| formula | symmetry | method | formation energy [eV per atom] | lab value |
|---|---|---|---|---|
| orthorhombic SrMg2 | Imma, no. 74 | r2SCAN | -0.04 | SrMg2 (MgZn2 type (C14), P63/mmc): formation enthalpy = -21.3 kJ/mol (298 K) |